Computed values

Q: What does LAK on r2SCAN geometries give for an O atom (bonded to 2 Ga and 1 Zn; 3.54 Å from the defect) at interstitial H (charge +1; as a hydroxyl; nearest metals Ga at 2.3 Å, Ga at 2.7 Å, Zn at 2.7 Å, In at 2.8 Å and Zn at 3.0 Å) in amorphous InGaZnO4 cooled from the melt at 270 K/ps (remark: such values missed their lab check; a learned potential made the glass)?
A: The quadrupole coupling C_Q of ¹⁷O is 4.76 MHz.